Formula, Symmetry, Theory, Result
Nb6ZnSn, "Cmmm, orthorhombic", r2SCAN meta-GGA, shear modulus G 57.5 GPa; Young's modulus of elasticity 155 GPa; Poisson's ratio 0.35; mass density 8.63 g/cc; bulk modulus (K) 168 GPa; elastic anisotropy index Aᵁ 2.3
Sr2Ca4Bi3F2, I4/mmm, r2SCAN+rVV10, shear modulus G 25.7 GPa; Young's modulus of elasticity 64.0 GPa; Poisson's ratio 0.25; mass density 5.43 g/cc; bulk modulus (K) 42.0 GPa; elastic anisotropy index Aᵁ 0.21
Pt2Bi, "C2/m, monoclinic", r2SCAN meta-GGA, shortest Pt–Pt bond length 2.68 Å; NN Pt–Bi separation 2.77 Å
Na2ZrGe2O7, "P-1, triclinic", HSE06 hybrid DFT, computed minimum direct energy gap 5.68 eV; computed E_gap with SO coupling 5.68 eV
Li2BaGeTeSe3, "Cm, monoclinic", r2SCAN+rVV10, valence-band separation E_v1 − E_v2 0.43 eV
CaLaNi2Sb2, "P6_3/mmc, hexagonal", r2SCAN meta-GGA, bulk resistivity times mean free path along the axis where the product is largest 72.8 ×10⁻¹⁶ Ω m²
La2HfO5, "Pnma, orthorhombic", r2SCAN shifted to the HSE06 gap, refractive index n_a at 589 nm 2.02; refractive index at 589 nm for light polarized along b 2.03; refractive index along the c axis at 589 nm 2.02
Sb3O4F, "P2_1/c, monoclinic", r2SCAN meta-GGA, bulk modulus (K) 22.8 GPa
Ni2Rh, "Cmcm, orthorhombic", r2SCAN meta-GGA, bulk resistivity times mean free path along the axis where the product is largest 10.6 ×10⁻¹⁶ Ω m²; charge-current spin polarization P_j 10 %
NaLiPb2Br6, "R3, rhombohedral", r2SCAN+rVV10 shifted to the HSE06 gap, direct absorption edge (α = 1 μm⁻¹) 4.19 eV; computed absorption edge offset above E_g 0.15 eV; direct absorption edge (α = 10 μm⁻¹) 4.31 eV; direct optical absorption coefficient α at λ = 589 nm 0.00 per μm; η_max of an ideal 0.5 μm thick solar cell (direct transitions only) 0.0 %
BaAuIn2, "Cmcm, orthorhombic", r2SCAN meta-GGA, enthalpy of formation -0.63 eV atom⁻¹
Na9GdSi4S12, "C2, monoclinic", r2SCAN meta-GGA, depth of the other spin channel's band edge below the valence band maximum 0.01 eV; opposite-spin conduction band edge above the CBM 0.47 eV